DFT results

scheelite hafnium germanate, +2.25% uniaxial strain along [110], other dimensions held; PBE (remark: without LO-TO splitting); highest Γ-point phonon frequency: 725 cm-1
Cd1 Mn1 Te2 (P4/mmm); PBE (remark: not the ground state); magnetization M: 1.21 μB/atom
SnSi7 (Amm2), -1% biaxial strain in the (001) plane; GFN1-xTB (tight binding) (remark: without LO-TO splitting); highest Γ-point phonon frequency: 469 cm-1
zinc blende hafnium carbide; optB88-vdW; cell volume per atom: 16.0 Å^3/atom